With DFT (r2SCAN), we obtain for La-doped polar orthorhombic Hf0.5Zr0.5O2 (Pca2₁) with La on 6.25% of cation sites and charge-compensating vacancies on 1.56% of O sites (biaxially strained (-3%) (001) film, one Hf15Zr15La2O63 special quasi-random supercell, monodomain state, direction 1 the long axis and direction 3 the polar axis, with P measured from fluorite) (remark: not checked against measurements) a piezoelectric stress coefficient e31 of -0.63 C/m2, a piezoelectric stress coefficient e32 of -1.61 C/m2, a piezoelectric stress coefficient e15 of -0.01 C/m2 and a piezoelectric stress coefficient e24 of 0.77 C/m2.

Calculations on one He atom in glassy SiO2 (most favorable site in one cell, center to nearest glass atom 3.03 Å before insertion, shortest contact after insertion 3.04 Å for He–O) with PBE0-D3(BJ) on r2SCAN+rVV10 geometries (remark: not checked against measurements; a learned potential made the glass) yield a binding energy of the dissolved species in the host (free gas as zero, negative if bound) of -0.05 eV.

With HSE06 on r2SCAN geometries, we obtain for an O atom (bonded to 1 In, 1 Ga and 1 Zn; 3.72 Å from the defect) at an O vacancy (charge 0; the missing O was bonded to 1 In, 1 Ga and 2 Zn; nearest metals Ga at 1.5 Å, Zn at 1.8 Å, In at 2.3 Å, Zn at 2.6 Å and Ga at 3.4 Å) in amorphous InGaZnO4 (cooled at 270 K/ps) (remark: such values missed their lab check; a learned potential made the glass; the structure isn't a minimum in HSE06; includes a lasting rearrangement of the glass) a ¹⁷O quadrupolar coupling constant C_Q of 5.02 MHz.

Calculations on atomic Cl adsorbed on bare Ge(100), with buckled dimers (p(2×2)) (coverage 0.78 per nm²) with r2SCAN+rVV10 (remark: this method missed its lab check) yield an adsorption energy (negative if bound) of -3.42 eV and an E_ad referenced to 0.5 Cl2 of -2.11 eV.

Calculations on gaseous Ir(NMe2)⁺ (doublet, cation of: (dimethylamido)iridium) with ωB97X-D3(BJ) (remark: a ground state's spin is unsure) yield a Hirshfeld charge on Ir of 0.51 e, a Hirshfeld charge on the NMe2 ligand of 0.49 e, a Hirshfeld atomic spin population of iridium of 1.04 and a Hirshfeld spin on the dimethylamide ligand of -0.05.

Calculations on the homogeneous gas reaction in which SiH(CH3)3 and Si2H6 swap ligands to yield SiH2(CH3)2 and CH3SiH2SiH3 with ωB97M-V//ωB97X-D3(BJ) yield an Eckart transmission coefficient for the highest-energy transition state at 100 °C of 1.1, an Eckart transmission coefficient for the highest-energy transition state at 200 °C of 1.1, an Eckart transmission coefficient for the highest-energy transition state at 300 °C of 1.1 and an Eckart transmission coefficient for the highest-energy transition state at 400 °C of 1.

Calculations on the aqueous oxidation of the Si-Ge bond of Si(OSiH3)2(GeH3)-GeH3 (a cluster model of SiGe under its native oxide) by HO2⁻ (3 further explicit waters, etchant at 1 mol/L, multistep oxidation) with B3LYP-D4/C-PCM (remark: this method missed its lab check; rough, as its top isn't a saddle; ωB97M-V's barriers for Ge and SiGe are far above those from measured etch rates) yield a G(top) − G(bottom) at 25 °C for the two points that set the ωB97M-V barrier of 33.1 kJ mol⁻¹.

With B2GP-PLYP-D3(BJ)//ωB97X-D3(BJ), we obtain for the gas-phase dissociative ionization e⁻ + BH2(OEt) → BH(OEt) + H⁺ + 2 e⁻ (remark: not checked against measurements) a 0 K thermochemical limit for the reaction of 17.93 eV.

With DFT (r2SCAN), we obtain for cubic Ir in #225 ([100] tensile test under a steady hydrostatic tensile preload of 2 GPa, otherwise free to deform, stress and strain zeroed after preloading) (remark: not checked against measurements; approximate; only a few wavevectors were tested) a true stress at the onset of the first instability (soft phonon mode) of 40.1 GPa and a nominal tensile strain at the onset of instability of 10.7 %.

With r2SCAN+rVV10, we obtain for a lone cobalt adatom on a pseudomorphic Pt monolayer film on Ru(0001) (remark: the added element's arrangement is assumed) a closest Pt separation at the energetically most favourable adsorption site of 2.44 Å, an adsorption height at the most stable site, measured from the clean surface's topmost atom of 1.94 Å, a net atomic charge from Bader analysis at the most stable site of 0.60 e, an absolute Hirshfeld spin moment of the adatom at its most stable site of 2.41 μB and a hcp−fcc hollow-site energy difference of 0.003 eV.

Calculations on an N dangling bond (backed by two Si) with O in place of the N near the interface of nitrided SiO2 on Si(001) (a-SiO2 side of interface 2, d = 2.0 Å) with HISS (remark: one site in one model; not checked against measurements) yield a passivation reaction energy (negative if exothermic) exchanging atoms with O2 molecules and N2 molecules (Fermi level at mid-gap of Si) of -4.74 eV.

With HSE06//r2SCAN+rVV10, we obtain for the reaction H(surface) + HBr(g) → Br(surface) + H2(g) on Si(110), with one H on each top Si atom, after replacing 7.2 H per nm² by Br (1.25 nm² cell) (remark: r2SCAN+rVV10 missed its lab check on metals; a rebuilt layer, which a real surface needn't reach) a mean energy change of the reaction on going from zero to this coverage of -0.48 eV and a ΔE_r averaged over the coverage interval starting at 4.8 nm⁻² and ending at this coverage of -0.28 eV.